Compound, System, Functional, Remark, Result
the aqueous cleavage of the Sc-N bond of Sc(OH)F(H2O)-NHSc(OH)2(H2O) (a cluster model of ScN) by HF2⁻, "3 further explicit waters, etchant at 1 mol/L, a path on which the metal first binds the new group", ωB97M-V/C-PCM//B3LYP-D4, "this method missed its lab check; the change with temperature is unreliable; the metal has fewer neighbors than in many solids, so may react far more easily than its film; the metal may hold too few waters; ωB97M-V's barriers on metals are below measured ones; forms with a further bridge, which can be much lower, were left out", "log₁₀(k_TST/s⁻¹) per bond (80 °C, [etchant] = 1 M) 3.5"
HF2⁻-induced splitting of SiH2(GeH3)-OH (SiGe model cluster) at its Si–O bond under aqueous conditions, "3 further explicit waters, etchant at 1 mol/L, associative path", r2SCAN-D4/SMD//B3LYP-D4, "this method missed its lab check; the change with temperature is unreliable; rough, as its top isn't a saddle", "log₁₀(k_TST/s⁻¹) per bond (80 °C, [etchant] = 1 M) 4.5"
Ti–N bond cleavage in TiF3-NH2 (a cluster model of an oxidized titanium nitride surface) by H3PO4 in aqueous solution, "3 further explicit waters, etchant at 1 mol/L, a path on which the metal first binds the new group", ωB97M-V/C-PCM//B3LYP-D4, "this method missed its lab check; the change with temperature is unreliable; the metal has fewer neighbors than in many solids, so may react far more easily than its film; the metal may hold too few waters; ωB97M-V's barriers on metals are below measured ones", "log₁₀(k_TST/s⁻¹) per bond (80 °C, [etchant] = 1 M) 5.9; log₁₀(k_TST/s⁻¹) per bond (160 °C, [etchant] = 1 M) 7.2"
Si-O scission by H3PO4(aq) in Si(OH)3-OTi(OH)3 (Ti silicate cluster), "3 further explicit waters, etchant at 1 mol/L, associative path", r2SCAN-D4/SMD//B3LYP-D4, "this method missed its lab check; the change with temperature is unreliable; the metal has fewer neighbors than in many solids, so may react far more easily than its film; the metal may hold too few waters; forms with a further bridge, which can be much lower, were left out", "log₁₀(k_TST/s⁻¹) per bond (80 °C, [etchant] = 1 M) 3.3; log₁₀(k_TST/s⁻¹) per bond (160 °C, [etchant] = 1 M) 4.6"
Si–N bond-breaking reaction between HF and Si(NH2)2(OH)-NHSiH3 (silicon nitride in the cluster approximation) under aqueous conditions, "6 further explicit waters, etchant at 1 mol/L, associative path", PBE0-D3(BJ)/SMD//B3LYP-D4, "this method missed its lab check; the change with temperature is unreliable; probably overstates the barrier, as another protonated group would leave first; ωB97M-V's Si-N barriers are far below those from measured etch rates", "log₁₀(k_TST/s⁻¹) per bond (80 °C, [etchant] = 1 M) 6.7"
Si-N bond-breaking reaction in wet etching of silicon nitride by aqueous H3PO4 plus H3O⁺ (cluster model Si(NHSiH3)F2-NHSiH3), "3 further explicit waters, etchant at 1 mol/L, its parts already together, associative path", r2SCAN-D4/SMD//B3LYP-D4, this method missed its lab check; the change with temperature is unreliable; ωB97M-V's Si-N barriers are far below those from measured etch rates, log10 of the Eyring rate constant per bond (s⁻¹) at 80 °C and 1 M preassociated etchant 3.6; log10 of the Eyring rate constant per bond (s⁻¹) at 160 °C and 1 M preassociated etchant 3.6
Si–N bond-breaking reaction between HF and Si(OH)3-NHSiH3 (silicon nitride in the cluster approximation) under aqueous conditions, "no further explicit waters, etchant at 1 mol/L, associative path", ωB97M-V/C-PCM//B3LYP-D4, this method missed its lab check; the change with temperature is unreliable; ωB97M-V's Si-N barriers are far below those from measured etch rates, "log₁₀(k_TST/s⁻¹) per bond (80 °C, [etchant] = 1 M) 3.9"